First-principles data

LAK on r2SCAN geometries predicts that an O atom (bonded to 4 In; 3.19 Å from the defect) at an O vacancy (charge +2; the missing O was bonded to 4 In; nearest metals In at 2.1 Å, In at 2.2 Å, In at 2.5 Å, In at 2.7 Å and Ga at 3.7 Å) in a-In-Ga-O (cation ratio In:Ga = 1:1) (remark: such values missed their lab check; a learned potential made the glass) has a ¹⁷O quadrupole coupling constant (C_Q) of 3.61 MHz. r2SCAN predicts that an O atom (bonded to 3 In and 1 Ga; 2.39 Å from the defect) at an O vacancy (charge +2; the missing O was bonded to 1 In and 2 Ga; nearest metals Ga at 2.1 Å, In at 2.2 Å, Ga at 2.4 Å, Zn at 3.0 Å and Ga at 3.0 Å) in amorphous InGaZnO₄ generated with a cooling rate of 270 K/ps (remark: such values missed their lab check; a learned potential made the glass; includes a lasting rearrangement of the glass) has a ¹⁷O quadrupole coupling constant (C_Q) of -1.80 MHz and an electric-field-gradient (EFG) asymmetry η of 0.67. r2SCAN with semicore states gives an O atom (bonded to 1 In and 2 Ga at 1.86 to 2.07 Å) in amorphous In-Ga-Zn-O (In:Ga:Zn = 3:2:1) (non-defective cell, melt-quench realization 2) (remark: such values missed their lab check; a learned potential made the glass) a ¹⁷O quadrupole coupling constant (C_Q) of 6.31 MHz. r2SCAN gives an O atom (bonded to 4 In; 3.32 Å from the defect) at an O vacancy (charge +2; the missing O was bonded to 3 In and 1 Zn; nearest metals In at 2.3 Å, Zn at 2.5 Å, In at 2.7 Å, In at 3.2 Å and In at 3.3 Å) in a-In-Zn-O (cation ratio In:Zn = 1:2) (remark: such values missed their lab check; a learned potential made the glass) a ¹⁷O quadrupole coupling constant (C_Q) of 4.00 MHz and an electric-field-gradient (EFG) asymmetry η of 0.51. HSE06 on r2SCAN geometries gives an O atom (bonded to 1 Ga and 3 Zn; 2.61 Å from the defect) at interstitial H (charge -1; as H on metal; nearest metals Ga at 1.6 Å, Zn at 1.9 Å, Zn at 2.3 Å, In at 3.0 Å and Zn at 3.2 Å) in amorphous In-Ga-Zn-O (In:Ga:Zn = 1:1:2) (remark: such values missed their lab check; a learned potential made the glass; usually not the lowest form at this charge; includes a lasting rearrangement of the glass) a ¹⁷O quadrupole coupling constant (C_Q) of -4.43 MHz. r2SCAN gives an O atom (bonded to 3 Ga; 2.90 Å from the defect) at an O vacancy (charge 0; the missing O was bonded to 2 Ga and 2 Zn; nearest metals Ga at 1.4 Å, Ga at 1.6 Å, Zn at 2.1 Å, Zn at 2.6 Å and Ga at 3.4 Å) in a-Ga-Zn-O (cation ratio Ga:Zn = 2:1) (remark: such values missed their lab check; a learned potential made the glass) a ¹⁷O quadrupole coupling constant (C_Q) of 5.42 MHz and an electric-field-gradient (EFG) asymmetry η of 0.25. HSE06 on r2SCAN geometries predicts that an O atom (bonded to 2 In and 2 Ga; 2.69 Å from the defect) at interstitial H (charge -1; as H on metal; nearest metals Ga at 1.7 Å, In at 2.3 Å, Ga at 2.5 Å, In at 2.8 Å and In at 3.1 Å) in amorphous In-Ga oxide (In:Ga = 1:5) (remark: such values missed their lab check; a learned potential made the glass; usually not the lowest form at this charge) has a ¹⁷O quadrupole coupling constant (C_Q) of 3.67 MHz. HSE06 on r2SCAN geometries gives an O atom (bonded to 4 Zn at 1.97 to 2.08 Å) in amorphous In-Ga-Zn-O (In:Ga:Zn = 1:1:4) (non-defective cell, melt-quench realization 1) (remark: such values missed their lab check; a learned potential made the glass) a ¹⁷O quadrupole coupling constant (C_Q) of -2.62 MHz. HSE06 on r2SCAN geometries predicts that an O atom (bonded to 3 In; 3.57 Å from the defect) at an O vacancy (charge 0; the missing O was bonded to 2 In and 1 Ga; nearest metals Ga at 1.8 Å, In at 2.1 Å, In at 2.6 Å, In at 3.1 Å and In at 3.2 Å) in amorphous In-Ga-Zn-O (In:Ga:Zn = 10:1:1) (remark: such values missed their lab check; a learned potential made the glass; it may ionize in a larger cell) has a ¹⁷O quadrupole coupling constant (C_Q) of 4.94 MHz. LAK on r2SCAN geometries predicts that an O atom (bonded to 2 In, 1 Ga and 1 Zn; 2.67 Å from the defect) at an O vacancy holding one H (charge -1; as H on metal; the missing O was bonded to 3 In; nearest metals In at 2.1 Å, In at 2.1 Å, In at 2.2 Å, Ga at 3.3 Å and In at 3.3 Å) in amorphous In-Ga-Zn-O (In:Ga:Zn = 2:1:2) (remark: such values missed their lab check; a learned potential made the glass; metals trap two of the electrons, and in HSE06 such forms are almost never as stable as charge +1) has a ¹⁷O quadrupole coupling constant (C_Q) of -2.57 MHz. HSE06 on r2SCAN geometries predicts that an O atom (bonded to 3 Ga; 3.58 Å from the defect) at interstitial H (charge -1; as H on metal; nearest metals Ga at 1.7 Å, Ga at 1.8 Å, Ga at 2.6 Å, Ga at 3.2 Å and Ga at 3.4 Å) in amorphous Ga2O3 (remark: such values missed their lab check; a learned potential made the glass; usually not the lowest form at this charge) has a ¹⁷O quadrupole coupling constant (C_Q) of 5.98 MHz. LAK on r2SCAN geometries predicts that an O atom (bonded to 2 In and 2 Zn at 1.97 to 2.18 Å) in amorphous In-Ga-Zn-O (In:Ga:Zn = 4:2:3) (non-defective cell, melt-quench realization 6) (remark: such values missed their lab check; a learned potential made the glass) has a ¹⁷O quadrupole coupling constant (C_Q) of 2.13 MHz. r2SCAN gives an O atom (bonded to 3 In and 1 Ga; 3.59 Å from the defect) at interstitial H (charge +1; as a hydroxyl; nearest metals In at 2.6 Å, In at 2.6 Å, In at 2.9 Å, In at 3.2 Å and Ga at 3.4 Å) in a-In-Ga-O (cation ratio In:Ga = 2:1) (remark: such values missed their lab check; a learned potential made the glass) a ¹⁷O quadrupole coupling constant (C_Q) of -1.96 MHz and an electric-field-gradient (EFG) asymmetry η of 0.05. r2SCAN gives an O atom (bonded to 1 In and 2 Zn; 3.61 Å from the defect) at interstitial H (charge -1; as a hydroxyl; nearest metals In at 2.5 Å, Zn at 2.5 Å, In at 2.9 Å, Zn at 3.0 Å and In at 3.2 Å) in amorphous In-Ga-Zn oxide (In:Ga:Zn = 2:2:1) (remark: such values missed their lab check; a learned potential made the glass; metals trap two of the electrons, and in HSE06 such forms are almost never as stable as charge +1; includes a lasting rearrangement of the glass) a ¹⁷O quadrupole coupling constant (C_Q) of 3.59 MHz and an electric-field-gradient (EFG) asymmetry η of 0.36. LAK on r2SCAN geometries gives an O atom (bonded to 2 In and 1 Ga at 1.85 to 2.14 Å) in amorphous In-Ga-Zn-O (In:Ga:Zn = 3:1:2) (non-defective cell, melt-quench realization 1) (remark: such values missed their lab check; a learned potential made the glass) a ¹⁷O quadrupole coupling constant (C_Q) of 4.49 MHz. r2SCAN predicts that an O atom (bonded to 1 Ga and 3 Zn; 3.01 Å from the defect) at an O vacancy holding one H (charge -1; as H on metal; the missing O was bonded to 1 In, 1 Ga and 1 Zn; nearest metals Zn at 1.5 Å, Ga at 1.6 Å, In at 2.4 Å, Ga at 3.1 Å and Zn at 3.3 Å) in amorphous In-Ga-Zn-O (In:Ga:Zn = 1:3:2) (remark: such values missed their lab check; a learned potential made the glass; the structure isn't a minimum in HSE06; metals trap two of the electrons, and in HSE06 such forms are almost never as stable as charge +1) has a ¹⁷O quadrupole coupling constant (C_Q) of -3.47 MHz and an electric-field-gradient (EFG) asymmetry η of 0.75. r2SCAN gives an O atom (bonded to 3 In and 1 Ga at 1.86 to 2.55 Å) in a-In-Ga-O (cation ratio In:Ga = 3:1) (non-defective cell, melt-quench realization 3) (remark: such values missed their lab check; a learned potential made the glass) a ¹⁷O quadrupole coupling constant (C_Q) of -2.76 MHz and an electric-field-gradient (EFG) asymmetry η of 0.66. LAK on r2SCAN geometries gives an O atom (bonded to 1 In, 1 Ga and 1 Zn; 3.30 Å from the defect) at an O vacancy holding one H (charge -1; as H on metal; the missing O was bonded to 2 In and 2 Zn; nearest metals Zn at 2.0 Å, In at 2.3 Å, In at 2.4 Å, Ga at 2.5 Å and Zn at 2.6 Å) in amorphous In-Ga-Zn oxide (In:Ga:Zn = 3:1:1) (remark: such values missed their lab check; a learned potential made the glass; it may ionize in a larger cell; metals trap two of the electrons, and in HSE06 such forms are almost never as stable as charge +1) a ¹⁷O quadrupole coupling constant (C_Q) of 3.98 MHz. HSE06 on r2SCAN geometries predicts that an O atom (bonded to 2 In and 1 Ga; 2.24 Å from the defect) at an O vacancy holding two H (charge 0; as two H on metals; the missing O was bonded to 2 In, 1 Ga and 1 Zn; nearest metals In at 1.8 Å, Ga at 2.1 Å, Zn at 2.4 Å, In at 2.4 Å and In at 3.4 Å) in amorphous In-Ga-Zn oxide (In:Ga:Zn = 2:3:1) (remark: such values missed their lab check; a learned potential made the glass) has a ¹⁷O quadrupole coupling constant (C_Q) of 5.27 MHz. r2SCAN gives an O atom (bonded to 2 Ga and 2 Zn at 1.91 to 2.06 Å) in a-Ga-Zn-O (cation ratio Ga:Zn = 5:1) (non-defective cell, melt-quench realization 2) (remark: such values missed their lab check; a learned potential made the glass) a ¹⁷O quadrupole coupling constant (C_Q) of 3.12 MHz and an electric-field-gradient (EFG) asymmetry η of 0.79. HSE06 on r2SCAN geometries gives an O atom (bonded to 2 In and 1 Ga; 3.59 Å from the defect) at an O vacancy (charge 0; the missing O was bonded to 1 In and 2 Ga; nearest metals Ga at 1.6 Å, Ga at 1.7 Å, In at 2.2 Å, In at 3.3 Å and Ga at 3.5 Å) in a-In-Ga-O (cation ratio In:Ga = 1:2) (remark: such values missed their lab check; a learned potential made the glass) a ¹⁷O quadrupole coupling constant (C_Q) of 5.18 MHz. r2SCAN predicts that an O atom (bonded to 3 In; 2.27 Å from the defect) at an O vacancy holding two H (charge +2; as one H on metal and a hydroxyl; the missing O was bonded to 4 In; nearest metals In at 2.0 Å, In at 2.3 Å, In at 2.4 Å, In at 2.7 Å and In at 3.6 Å) in amorphous In-Ga-Zn oxide (In:Ga:Zn = 2:1:1) (remark: such values missed their lab check; a learned potential made the glass) has a ¹⁷O quadrupole coupling constant (C_Q) of 4.80 MHz and an electric-field-gradient (EFG) asymmetry η of 0.46. r2SCAN gives an O atom (bonded to 1 In, 1 Ga and 1 Zn; to 2 In, 1 Ga and 1 Zn without the defect; 2.73 Å from the defect) at interstitial H (charge -1; as a hydroxyl; nearest metals Zn at 2.4 Å, Zn at 2.5 Å, In at 2.7 Å, Zn at 2.9 Å and Zn at 3.3 Å) in amorphous In-Ga-Zn oxide (In:Ga:Zn = 5:1:6) (remark: such values missed their lab check; a learned potential made the glass; it may ionize in a larger cell; metals trap two of the electrons, and in HSE06 such forms are almost never as stable as charge +1) a ¹⁷O quadrupole coupling constant (C_Q) of 4.54 MHz and an electric-field-gradient (EFG) asymmetry η of 0.32. r2SCAN with semicore states gives an O atom (bonded to 2 Ga and 1 Zn at 1.84 to 2.02 Å) in amorphous In-Ga-Zn-O (In:Ga:Zn = 1:3:6) (non-defective cell, melt-quench realization 3) (remark: such values missed their lab check; a learned potential made the glass) a ¹⁷O quadrupole coupling constant (C_Q) of 5.43 MHz. HSE06 on r2SCAN geometries gives an O atom (bonded to 2 In and 2 Zn; 3.18 Å from the defect) at an O vacancy holding one H (charge +1; as H on metal; the missing O was bonded to 2 In and 2 Zn; nearest metals Zn at 1.8 Å, In at 2.2 Å, In at 2.4 Å, Zn at 2.6 Å and Zn at 3.0 Å) in amorphous In-Zn oxide (In:Zn = 1:3) (remark: such values missed their lab check; a learned potential made the glass; the sign means little, as η is near 1) a ¹⁷O quadrupole coupling constant (C_Q) of -3.28 MHz. r2SCAN gives an O atom (bonded to 1 In and 2 Ga; 2.96 Å from the defect) at an O vacancy (charge +2; the missing O was bonded to 1 In and 2 Ga; nearest metals In at 1.8 Å, Ga at 2.1 Å, Ga at 2.9 Å, Zn at 3.2 Å and Ga at 3.3 Å) in amorphous In-Ga-Zn oxide (In:Ga:Zn = 1:2:1) (remark: such values missed their lab check; a learned potential made the glass) a ¹⁷O quadrupole coupling constant (C_Q) of 5.10 MHz and an electric-field-gradient (EFG) asymmetry η of 0.69. LAK on r2SCAN geometries predicts that an O atom (bonded to 2 In and 1 Zn; 3.38 Å from the defect) at interstitial H (charge -1; as a hydroxyl; nearest metals In at 2.5 Å, In at 2.6 Å, In at 2.6 Å, In at 2.7 Å and Zn at 3.4 Å) in amorphous In-Ga-Zn-O (In:Ga:Zn = 5:1:3) (remark: such values missed their lab check; a learned potential made the glass; it may ionize in a larger cell; metals trap two of the electrons, and in HSE06 such forms are almost never as stable as charge +1; includes a lasting rearrangement of the glass) has a ¹⁷O quadrupole coupling constant (C_Q) of 5.68 MHz. r2SCAN gives an O atom (bonded to 3 In and 1 Zn; 2.64 Å from the defect) at interstitial H (charge -1; as H on metal; nearest metals In at 1.9 Å, In at 2.2 Å, In at 2.5 Å, In at 2.6 Å and Zn at 3.2 Å) in amorphous In-Ga-Zn-O (In:Ga:Zn = 4:1:1) (remark: such values missed their lab check; a learned potential made the glass; usually not the lowest form at this charge; includes a lasting rearrangement of the glass) a ¹⁷O quadrupole coupling constant (C_Q) of 3.24 MHz and an electric-field-gradient (EFG) asymmetry η of 0.15. r2SCAN gives an O atom (bonded to 1 In and 2 Ga; to 2 In and 2 Ga without the defect; 3.28 Å from the defect) at an O vacancy holding one H (charge -1; as H on metal; the missing O was bonded to 2 In, 1 Ga and 1 Zn; nearest metals In at 2.1 Å, Zn at 2.1 Å, Ga at 2.1 Å, In at 2.2 Å and Zn at 3.3 Å) in amorphous In-Ga-Zn-O (In:Ga:Zn = 2:1:3) (remark: such values missed their lab check; a learned potential made the glass; metals trap two of the electrons, and in HSE06 such forms are almost never as stable as charge +1; includes a lasting rearrangement of the glass; the sign means little, as η is near 1) a ¹⁷O quadrupole coupling constant (C_Q) of -3.00 MHz and an electric-field-gradient (EFG) asymmetry η of 0.96. LAK on r2SCAN geometries gives an O atom (bonded to 4 Zn; 3.19 Å from the defect) at an O vacancy holding two H (charge +2; as one H on metal and a hydroxyl; the missing O was bonded to 1 Ga and 3 Zn; nearest metals Ga at 1.9 Å, Zn at 1.9 Å, Zn at 2.1 Å, Zn at 2.8 Å and Zn at 3.3 Å) in a-Ga-Zn-O (cation ratio Ga:Zn = 1:2) (remark: such values missed their lab check; a learned potential made the glass) a ¹⁷O quadrupole coupling constant (C_Q) of 2.00 MHz. HSE06 on r2SCAN geometries predicts that an O atom (bonded to 3 In; 2.60 Å from the defect) at interstitial H (charge -1; as H on metal; nearest metals In at 1.9 Å, In at 2.0 Å, In at 2.9 Å, In at 3.1 Å and In at 3.1 Å) in In₂O₃ in the amorphous phase (remark: such values missed their lab check; a learned potential made the glass; usually not the lowest form at this charge) has a ¹⁷O quadrupole coupling constant (C_Q) of 6.14 MHz. LAK on r2SCAN geometries gives an O atom (bonded to 1 Ga and 3 Zn; 3.56 Å from the defect) at an O vacancy (charge 0; the missing O was bonded to 4 Zn; nearest metals Zn at 1.6 Å, Zn at 1.7 Å, Zn at 1.7 Å, Zn at 1.9 Å and Zn at 3.7 Å) in amorphous Ga-Zn oxide (Ga:Zn = 1:5) (remark: such values missed their lab check; a learned potential made the glass) a ¹⁷O quadrupole coupling constant (C_Q) of -2.88 MHz.